In2Ga2As3Sb (R3m), iron replacing gallium (site 2 of 2), 1 in 8 | r2SCAN (remark: doubtful: the moment doesn't fit the electron count, so bands are partly filled on this k-mesh) | total spin moment per cell: 4.18 Bohr magnetons | largest atomic spin magnetic moment: 3.401 Bohr magnetons
Rb2Al2As2O7 (Imm2), N substituting for O (3-fold site), 14.3% N | r2SCAN | total spin moment per cell: 1 Bohr magnetons
KLiMnO2 (C2/m), iron replacing manganese, 1 in 6 | AM05 (remark: doubtful: the moment doesn't fit the electron count, so bands are partly filled on this k-mesh) | total spin moment per cell: 28.73 Bohr magnetons | largest atomic spin magnetic moment: 4.183 Bohr magnetons
Ge3Si3N8 (R3), neutral silicon-site vacancy, 28-atom cell | AM05 | total spin moment per cell: 3.999 Bohr magnetons | largest atomic spin magnetic moment: 0.490 Bohr magnetons